Computed values

When one Cl2 molecule in amorphous SiO$_2$ (low density) (at the transition state in the bottleneck of one simulation cell, within a ring of 8 Si and 8 O, centered 2.86 Å from the nearest atom of the unperturbed glass, shortest contact Cl···O 2.93 Å) is calculated with r2SCAN+rVV10 (remark: the glass is a bond-switching model), the net AIM charge on the molecule is 0.01 e, the separation of the bonded atoms in the molecule is 1.976 Å, the maximum host-atom displacement is 0.19 Å and the strain energy E$_{strain}$ of the host glass is 0.08 eV. We ran HSE06 on r2SCAN geometries on a Zn atom (bonded to 5 O; 3.64 Å from the defect) at interstitial H (charge -1; as a hydroxyl; nearest metals Ga at 2.4 Å, Zn at 2.5 Å, In at 3.1 Å, Ga at 3.4 Å and Zn at 3.6 Å) in amorphous InGaZnO4 of low density (5.53 g/cm³) (remark: such values missed their lab check; a learned potential made the glass; metals trap two of the electrons, and in HSE06 such forms are almost never as stable as charge +1; includes a lasting rearrangement of the glass) and found that its ⁶⁷Zn quadrupolar coupling constant C_Q is 25.3 MHz. When one impact of a neutral 25 eV F atom on bare W(110) (incident along the normal, aimed at a point 0.1 Å from the highest W atom, on a line that passes 0.10 Å from W at the top and 1.48 Å from W 2.1 Å below the top, slab at 0 K) is calculated with r2SCAN molecular dynamics (remark: not checked against measurements; the pseudopotentials make the closest collision's repulsion too high; one trajectory, not a mean), the number of slab bonds that remain broken is 0.00. We ran r2SCAN on r2SCAN+rVV10 geometries on a surface Mo atom (bonded to 10 Mo, and to Cl of the adsorbate; level with the adsorbate-free surface's top heavy atom; one of 7 alike) beside reacted Si(nPr)Cl3 (split into C3H7Si (on Mo) and 3 × Cl (on Mo)) on adsorbate-free Mo (110) facet (θ = 0.89 nm⁻²) (remark: other products may be lower) and found that its ground-state QTAIM charge of Mo is 0.13 e, its net Bader charge of the core-ionized molybdenum atom, core-hole charge included is -0.29 e and its full span of initial-state Mo 3d5/2 XPS shifts within the set of like atoms (highest − lowest) is 0.07 eV. When a substitutional Y atom in diamond cubic Si (total magnetic moment 0 μB for q = +1 and 1 μB for q = 0) is calculated with DD-r2SCAN (remark: such values missed their lab check), the Franck–Condon relaxation energy in charge state +1 after a vertical transition from charge state 0 is 0.28 eV, the Huang-Rhys parameter for charge state +1, from the relaxed geometry of charge state 0 is 27, the effective harmonic phonon energy of the q = +1 potential energy curve in the +1/0 configuration coordinate diagram is 10 meV, the Franck–Condon relaxation energy in charge state 0 after a vertical transition from charge state +1 is 0.13 eV, the Huang-Rhys parameter for charge state 0, from the relaxed geometry of charge state +1 is 14 and the effective harmonic phonon energy of the q = 0 potential energy curve in the +1/0 configuration coordinate diagram is 9 meV. We ran r2SCAN+rVV10 on a restructured bare (001) surface of monoclinic HfO$_2$ following uptake of 5.7 HCl per nm² (periodic surface cell, 1.05 nm² in area) (remark: a rebuilt layer, which a real surface needn't reach; from a provisional projection) and found that its ⟨ICOHP⟩ of Cl–Hf bonds, added Cl bound to 2 Hf is -3.05 eV and its average covalent bond order ICOBI between Cl and Hf for newly added Cl bonded to 2 Hf is 0.45. We ran harmonic transition-state theory on rev-vdW-DF2 on the reaction Ru(EtCp)2* → Ru(cyclo[C(CHCH3)CHCHCHCH])(EtCp)* + H* on Ru(0001) precovered with 0.6 (EtCp) per nm² (slab area 1.59 × 10⁻¹⁴ cm² per cell) (remark: this method missed its lab check on clean surfaces' barriers; any barrier to entering the layer is left out; may be too fast, as any rise to the separated fragments isn't counted) and found that its log₁₀ of the reaction probability per gas-surface collision at 300 °C, without blocking by the layer is 0.0. We ran HSE06 ΔSCF on r2SCAN geometries on a Zn atom (with a share of the trapped electrons; neighbours O at 1.92 and 1.95 Å; nearest metal Ga at 2.45 Å; 1.55 Å from the defect) at an O vacancy (charge 0; the missing O was bonded to 1 In, 1 Ga and 1 Zn; nearest metals Zn at 1.5 Å, Ga at 1.7 Å, In at 2.1 Å, Ga at 2.9 Å and Zn at 3.5 Å) in amorphous 2:1:1 indium-gallium-zinc oxide (remark: not checked against measurements; a learned potential made the glass) and found that its XPS chemical shift ΔE$_b$ of the Zn 2p level relative to its mean in the defect-free film is 0.48 eV. When the asymmetric 46.8° grain boundary (1 -12 8)/(14 -3 2) (Σ19) in fcc Ir is calculated with r²SCAN, the area-normalized excess volume is 0.34 Å and the shortest Ir–Ir interatomic distance is 2.47 Å. We ran ωB97M-V//r2SCAN+rVV10 on the reaction Hf* + 4 F* + 4 SiCl4(g) → Hf vacancy + HfCl4(g) + 4 SiFCl3(g) at a top Hf atom (originally bonded to already come out onto the surface, 6.3 Å from its site, and has 6 F) on fluorine-terminated m-HfO$_2$(-111) with a F surface density of 18.3 nm⁻² (1.31 nm² cell of a rebuilt version of the surface) (remark: r2SCAN+rVV10 missed its lab check on which materials etch; the surface has many rebuilt forms, and lower ones may exist; the surface is metastable, as it has a lower form) and found that its overall reaction energy per removed atom is 1.62 eV.